Simulation summary

Within HSEsol, tetragonal TaNbTe<sub>8</sub> in P422 (remark: doubtful: it includes the strain energy of another functional's geometry) is found to have a mixing enthalpy with respect to P4/mcc NbTe<sub>4</sub> and P4/mcc TaTe<sub>4</sub> of -3.637 meV/atom.